First-principles data

Calculations on Sc-O bond breaking by HF2⁻(aq) in Sc2O3 modeled as a Sc(OH)2(H2O)-OSc(OH)2(H2O) cluster (3 addl. explicit H2O, 1 M etchant, alt. path (not lowest found), ligand association at the metal first) with ωB97M-V/SMD//B3LYP-D4 (remark: this method missed its lab check; the metal has fewer neighbors than in many solids, so may react far more easily than its film; the metal may hold too few waters; ωB97M-V's barriers on metals are below measured ones; forms with a further bridge, which can be much lower, were left out) yield a Gibbs energy barrier at 25 °C (largest rise from the reactants or any minimum reached first) of 56.8 kJ/mol.

With ωB97M-V/SMD//B3LYP-D4, we obtain for the Si(NH2)2(OH)-N(SiH3)2 + H3PO4 reaction in water (Si–N bond breaking, silicon nitride cluster model) (with 3 extra explicit water molecules and 1 M etchant, via an associative route) (remark: this method missed its lab check; probably overstates the barrier, as another protonated group would leave first; ωB97M-V's Si-N barriers are far below those from measured etch rates) a Gibbs energy barrier at 25 °C (largest rise from the reactants or any minimum reached first, even off the path) of 55.1 kJ/mol and a log10 of the Eyring rate per bond in s⁻¹ (25 °C, 1 mol/L of etchant) of 3.1.

With PBE0-D3(BJ)/SMD//B3LYP-D4, we obtain for Si-Si bond scission (Si cluster model: Si(SiH3)(OH)2-SiH3, etchant: aqueous HO2⁻, O-O bond unbroken) (with 3 extra explicit water molecules and 1 M etchant, via an associative route) (remark: this method missed its lab check) a Gibbs energy barrier at 25 °C (largest rise from the reactants or any minimum reached first) of 39.6 kJ/mol and a log10 of the Eyring rate per bond in s⁻¹ (25 °C, 1 mol/L of etchant) of 5.8.

With ωB97M-V/C-PCM//B3LYP-D4, we obtain for the aqueous cleavage of the Si-N bond of Si(NHSiH3)3-NH2 (a cluster model of silicon nitride) by water (3 further explicit waters, in pure water, associative path) (remark: this method missed its lab check; ωB97M-V's Si-N barriers are far below those from measured etch rates) a Gibbs energy barrier at 25 °C (largest rise from the reactants or any minimum reached first) of 94.1 kJ/mol and a log10 of the Eyring rate per bond in s⁻¹ (25 °C, in pure water) of -3.7.

Calculations on the breaking of the Si-N bond in a cluster model of SiBN, Si(OH)3-NHBH2, by HF with H3O⁺ participation in the aqueous phase (extra explicit H2O: 3, etchant: 1 mol/L, preassociated, mechanism: associative) with LC-ωPBE-D3(BJ)/SMD//B3LYP-D4 (remark: this method missed its lab check; ωB97M-V's Si-N barriers are far below those from measured etch rates) yield a Gibbs energy barrier at 25 °C (largest rise from the reactants or any minimum reached first) of 66.5 kJ/mol and a log10 of the Eyring rate per bond in s⁻¹ (25 °C, 1 mol/L of preassociated etchant) of 1.1.

With LC-ωPBE-D3(BJ)/SMD//B3LYP-D4, we obtain for aqueous Ge–Ge hydrolysis of the germanium model cluster Ge(GeH3)(OH)2–GeH3 (3 additional explicit water molecules, pure water, associative mechanism) (remark: this method missed its lab check; ωB97M-V's barriers for Ge and SiGe are far above those from measured etch rates) a Gibbs energy barrier at 25 °C (largest rise from the reactants or any minimum reached first) of 149.9 kJ/mol and a log10 of the Eyring rate per bond in s⁻¹ (25 °C, in pure water) of -13.5.

With LC-ωPBE-D3(BJ)/SMD//B3LYP-D4, we obtain for the aqueous cleavage of the Si-H bond of Si(OSiH3)(SiH3)2-H (a cluster model of silicon's native oxide) by HF (3 further explicit waters, etchant at 1 mol/L, associative path) (remark: this method missed its lab check) a Gibbs energy barrier at 25 °C (largest rise from the reactants or any minimum reached first) of 74.8 kJ/mol and a log10 of the Eyring rate per bond in s⁻¹ (25 °C, 1 mol/L of etchant) of -0.3.

With ωB97M-V/SMD//B3LYP-D4, we obtain for HF2⁻ attack in water that cleaves the Ge–O bond of Ge(OH)3-OSi(OH)3 (a molecular model of SiGe oxide) (3 additional explicit waters, etchant concentration 1 mol/L, associative mechanism, alternative to the lowest-energy path located) (remark: this method missed its lab check; the vibrations don't confirm a saddle) a Gibbs energy barrier at 25 °C (largest rise from the reactants or any minimum reached first) of 35.6 kJ/mol.

Calculations on the aqueous cleavage of the Si-N bond of Si(NHSiH3)(OH)2-NHSiH3 (a cluster model of silicon nitride) by HF (3 further explicit waters, etchant at 1 mol/L, an alternative to the lowest path found, associative path) with ωB97M-V/SMD//B3LYP-D4 (remark: this method missed its lab check; ωB97M-V's Si-N barriers are far below those from measured etch rates) yield a Gibbs energy barrier at 25 °C (largest rise from the reactants or any minimum reached first) of 64.1 kJ/mol.

Calculations on the aqueous cleavage of the Ti-O bond of Ti(OH)3-OTi(OH)3 (a cluster model of TiO2) by NH3 (3 further explicit waters, etchant at 1 mol/L, a path on which the metal first binds the new group) with LC-ωPBE-D3(BJ)/SMD//B3LYP-D4 (remark: this method missed its lab check; the metal has fewer neighbors than in many solids, so may react far more easily than its film; the metal may hold too few waters; ωB97M-V's barriers on metals are below measured ones; forms with a further bridge, which can be much lower, were left out) yield a Gibbs energy barrier at 25 °C (largest rise from the reactants or any minimum reached first) of 59.5 kJ/mol and a log10 of the Eyring rate per bond in s⁻¹ (25 °C, 1 mol/L of etchant) of 2.4.

Calculations on the nucleophilic cleavage by F⁻ of the Si–N bond in the Si(NH2)3-NHSi(OH)3 cluster model of Si3N4 in aqueous media (with 3 extra explicit water molecules and 1 M etchant, via an associative route) with PBE0-D3(BJ)/SMD//B3LYP-D4 (remark: this method missed its lab check; ωB97M-V's Si-N barriers are far below those from measured etch rates) yield a Gibbs energy barrier at 25 °C (largest rise from the reactants or any minimum reached first) of 52.2 kJ/mol and a log10 of the Eyring rate per bond in s⁻¹ (25 °C, 1 mol/L of etchant) of 3.7.

With PBE0-D3(BJ)/SMD//B3LYP-D4, we obtain for the aqueous cleavage of the Ge-Si bond of Ge(OH)2F-SiH3 (a cluster model of SiGe) by HF (3 further explicit waters, etchant at 1 mol/L, an alternative to the lowest path found, direct path with no adduct) (remark: this method missed its lab check; ωB97M-V's barriers for Ge and SiGe are far above those from measured etch rates) a Gibbs energy barrier at 25 °C (largest rise from the reactants or any minimum reached first) of 192.9 kJ/mol.

With PBE0-D3(BJ)/SMD//B3LYP-D4, we obtain for OH⁻ attack on PH(O)(OCH2CH3)-OCH2CH3 in aqueous solution with P–O bond cleavage (with 3 extra explicit water molecules and 1 M etchant, via an associative route) (remark: this method missed its lab check) a Gibbs energy barrier at 25 °C (largest rise from the reactants or any minimum reached first) of 70.9 kJ/mol and a log10 of the Eyring rate per bond in s⁻¹ (25 °C, 1 mol/L of etchant) of 0.4.

With ωB97M-V/SMD//B3LYP-D4, we obtain for the aqueous cleavage of the Ga-O bond of Ga(OH)2(H2O)-OSn(OH)3 (a cluster model of an oxide of In, Ga, Zn or Sn, such as IGZO or ITO) by F⁻ (3 extra explicit H2O, [etchant] = 1 M, incoming ligand coordinates to the metal first) (remark: this method missed its lab check; the metal has fewer neighbors than in many solids, so may react far more easily than its film; the metal may hold too few waters; ωB97M-V's barriers on metals are below measured ones; forms with a further bridge, which can be much lower, were left out) a Gibbs energy barrier at 25 °C (largest rise from the reactants or any minimum reached first) of 22.6 kJ/mol and a log10 of the Eyring rate per bond in s⁻¹ (25 °C, 1 mol/L of etchant) of 8.8.

With r2SCAN-D4/SMD//B3LYP-D4, we obtain for Si–N bond cleavage by HF at Si(OH)2-NH in the Si(OH)2NH(SiH2NH) ring (silicon nitride cluster model) in aqueous solution (direct mechanism with no adduct intermediate, 3 additional explicit waters, etchant concentration 1 mol/L) (remark: this method missed its lab check; ωB97M-V's Si-N barriers are far below those from measured etch rates) a Gibbs energy barrier at 25 °C (largest rise from the reactants or any minimum reached first, even off the path) of 54.8 kJ/mol and a log10 of the Eyring rate per bond in s⁻¹ (25 °C, 1 mol/L of etchant) of 3.2.

Calculations on boron–fluorine bond rupture by water in [B(OH)2F–F]⁻(aq) (3 further explicit waters, in pure water, dissociative path) with r2SCAN-D4/SMD//B3LYP-D4 (remark: this method missed its lab check) yield a Gibbs energy barrier at 25 °C (largest rise from the reactants or any minimum reached first) of 46.0 kJ/mol and a log10 of the Eyring rate per bond in s⁻¹ (25 °C, in pure water) of 4.7.

With PBE0-D3(BJ)/SMD//B3LYP-D4, we obtain for the aqueous-phase water attack that cleaves the Si-O bond of a low-k carbon-doped oxide model (the Si(CH3)2F-OSiH3 cluster) (3 additional explicit water molecules, pure water, associative mechanism) (remark: this method missed its lab check; a lower path may exist) a Gibbs energy barrier at 25 °C (largest rise from the reactants or any minimum reached first) of 103.0 kJ/mol and a log10 of the Eyring rate per bond in s⁻¹ (25 °C, in pure water) of -5.3.

Calculations on the reaction of liquid water with Si(GeH3)(OH)2-H (a cluster model of SiGe) that breaks the Si-H bond (3 additional explicit water molecules, pure water, associative mechanism) with r2SCAN-D4/SMD//B3LYP-D4 (remark: this method missed its lab check) yield a Gibbs energy barrier at 25 °C (largest rise from the reactants or any minimum reached first) of 74.2 kJ/mol and a log10 of the Eyring rate per bond in s⁻¹ (25 °C, in pure water) of -0.2.

With ωB97M-V/C-PCM//B3LYP-D4, we obtain for the aqueous oxidation of the Si-H bond of Si-H at a corner of a ten-atom cage cut from silicon and capped with H, as on a (111) face (a cluster model of silicon) by peracetic acid (oxidation by a one-step mechanism, 1 mol dm⁻³ etchant, 3 explicit water molecules added) (remark: this method missed its lab check; B3LYP-D4 and ωB97M-V disagree, so the saddle may be misplaced; probably too high, as this functional overestimates saddles with a long O-O bond) a Gibbs energy barrier at 25 °C (largest rise from the reactants or any minimum reached first) of 146.4 kJ/mol and a log10 of the Eyring rate per bond in s⁻¹ (25 °C, 1 mol/L of etchant) of -12.9.

Calculations on the aqueous cleavage of the Si-O bond of Si(OH)3-OH by HO2⁻ (keeping its O-O bond) (with 3 extra explicit water molecules and 1 M etchant, via an associative route) with r2SCAN-D4/SMD//B3LYP-D4 (remark: this method missed its lab check) yield a Gibbs energy barrier at 25 °C (largest rise from the reactants or any minimum reached first) of 55.6 kJ/mol and a log10 of the Eyring rate per bond in s⁻¹ (25 °C, 1 mol/L of etchant) of 3.1.

With PBE0-D3(BJ)/SMD//B3LYP-D4, we obtain for HF2⁻ attack in water that cleaves the Si–O bond of SiF3-OGe(OH)3 (a molecular model of SiGe oxide) (3 additional explicit waters, etchant concentration 1 mol/L, associative mechanism, alternative to the lowest-energy path located) (remark: this method missed its lab check; rough, as a constrained structure stands in for a saddle) a Gibbs energy barrier at 25 °C (largest rise from the reactants or any minimum reached first) of 32.6 kJ/mol.

With r2SCAN-D4/SMD//B3LYP-D4, we obtain for the breaking of the Si-O bond in a cluster model of SiO2, Si(OSiH3)2F-OSiH3, by HF with H3O⁺ participation in the aqueous phase (extra explicit H2O: 3, etchant: 1 mol/L, preassociated, mechanism: associative) (remark: this method missed its lab check) a Gibbs energy barrier at 25 °C (largest rise from the reactants or any minimum reached first) of 65.7 kJ/mol and a log10 of the Eyring rate per bond in s⁻¹ (25 °C, 1 mol/L of preassociated etchant) of 1.3.

Calculations on aqueous Si-N acid hydrolysis of SiH(OH)2-NHSiH3 (SiN cluster model) with H3O⁺ (with 3 extra explicit water molecules and 1 M etchant, via an associative route) with r2SCAN-D4/SMD//B3LYP-D4 (remark: this method missed its lab check; the vibrations don't confirm a saddle; ωB97M-V's Si-N barriers are far below those from measured etch rates) yield a Gibbs energy barrier at 25 °C (largest rise from the reactants or any minimum reached first) of 39.4 kJ/mol and a log10 of the Eyring rate per bond in s⁻¹ (25 °C, 1 mol/L of etchant) of 5.9.

Calculations on the aqueous cleavage of the Si-O bond of Si(OSi(OH)3)F2-OSi(OH)3 (a cluster model of SiO2) by water (3 further explicit waters, in pure water, associative path) with ωB97M-V/C-PCM//B3LYP-D4 (remark: this method missed its lab check) yield a Gibbs energy barrier at 25 °C (largest rise from the reactants or any minimum reached first) of 47.7 kJ/mol and a log10 of the Eyring rate per bond in s⁻¹ (25 °C, in pure water) of 4.4.